Calculated properties

Q: What does rev-vdW-DF2 give for CH2CH2I on the (0001) surface of ruthenium precovered with 4.9 C2H5 species per nm² (1.02 nm² cell) (remark: an adsorbed state may be short-lived; the layer has a lower arrangement that the search missed; the search may have missed a lower arrangement of the layer)?
A: The net QTAIM charge on the adsorbate is -0.26 e, the ΔWF on adsorption is -0.09 eV and the highest harmonic wavenumber of the adsorbate is 3046 cm⁻¹.

Task: estimate the rev-vdW-DF2 result for Al(C2H5)3 adsorbed on Al/Rh-terminated RhAl(110) precovered with 15.8 Rh per nm² (1.01 nm² cell) (remark: an adsorbed state may be short-lived; it may split as it lands).
Answer: net QTAIM charge on the adsorbate 0.90 e, ΔWF on adsorption -0.94 eV and highest harmonic wavenumber of the adsorbate 2994 cm⁻¹

Q: What does r2SCAN+rVV10 give for single N atom adsorbed on an a-Ta2O5 slab bearing 4.7 OH per square nanometre (coverage 0.79 per nm²) (remark: one small patch, and a learned potential made the glass; the surface is metastable, as it has a lower form; a bond of the surface opens)?
A: The net atoms-in-molecules (Bader) charge on the adsorbate is -0.52 e, the shift in the local vacuum level above the surface upon adsorption is 0.05 eV and the absolute net spin population of the adsorbate from Hirshfeld analysis is 0.49 μB.

Q: What does rev-vdW-DF2 give for Mo(CH2CHCH2)Cp(CO)2 adsorbed on Mo(321) precovered with 10.8 H per nm² (1.67 nm² cell) (remark: an adsorbate's ring lies on the surface, and has nearly left its metal)?
A: The net QTAIM charge on the adsorbate is -2.67 e, the ΔWF on adsorption is -0.88 eV and the highest harmonic wavenumber of the adsorbate is 3167 cm⁻¹.

Q: What does rev-vdW-DF2 give for CF3C(O)2CC(CF3)O adsorbed on Ir(100)?
A: The net QTAIM charge on the adsorbate is -1.60 e, the work function change upon adsorption at one adsorbate per 1.86 nm² is 0.25 eV and the highest harmonic wavenumber of the adsorbate is 1331 cm⁻¹.

Task: estimate the rev-vdW-DF2 result for atomic I adsorbed on Si-terminated tetragonal MoSi2(112) precovered with 5.6 I per nm² (1.24 nm² cell) (remark: the surface itself rearranges; the layer rearranges into a higher form than its reference, and a lower one may exist).
Answer: net QTAIM charge on the adsorbate -0.29 e, ΔWF on adsorption -0.10 eV and highest harmonic wavenumber of the adsorbate 144 cm⁻¹

Task: estimate the r2SCAN+rVV10 result for BF3 on the clean rutile SnO2(110) surface (coverage 0.78 per nm², intact) (remark: at best metastable, as a reacted form is lower in r2SCAN+rVV10).
Answer: net atoms-in-molecules (Bader) charge on the adsorbate 0.02 e and shift in the local vacuum level above the surface upon adsorption 0.23 eV

Q: What does r2SCAN+rVV10 give for a freestanding WSe2 monolayer with adsorbed SiH2I2 (coverage 0.66 per nm², intact)?
A: The net atoms-in-molecules (Bader) charge on the adsorbate is 0.02 e and the shift in the local vacuum level above the surface upon adsorption is -0.08 eV.